Computed values

Zr2Cu2Ga3 (space group P21/m)
functional: DFT-HSE06
density of states within about 0.4 eV of the Fermi level: 0.262 states/eV per atom

La8As3P3N (space group R-3m), Se substituting for P, 1 in 6
functional: HSE03
density of states within about 0.4 eV of the Fermi level: 0.525 states/eV per atom

GaO$_{5}$SrW (space group #15), vanadium on the W site, site fraction 1/4
functional: DFT-HSE06
density of states within about 0.4 eV of the Fermi level: 0.020 states/eV per atom
net spin moment of the cell: 1 μB
largest spin moment on one atom: 1.590 μB

Hf4Zr3Ti (space group Pmn21)
functional: DFT-r2SCAN
density of states within about 0.4 eV of the Fermi level: 0.952 states/eV per atom